Computed values

PtCu2Al4 (C2/m) (on the lattice of CoCu2Al4) was studied in MS0, where its DOS within ~0.2 eV of E$_{F}$ equals 0.364 states/eV per atom.
Within PBEsol, ZnAl3AsTe4 (P1) (remark: doubtful) is found to have a CBM effective mass of 0.34 m0.
Within HSE06, Cs$_{2}$Rb$_{2}$KCuSb$_{2}$ (R$\bar{3}$m) is found to have a computed E$_{g}$ of 1.33 eV.
Au7Ni2 (P-31m) (-1.5% uniaxial strain along [1-100], other dimensions held) was studied in HSEsol+SOC, where its DOS within ~0.2 eV of E$_{F}$ equals 0.383 states/eV per atom.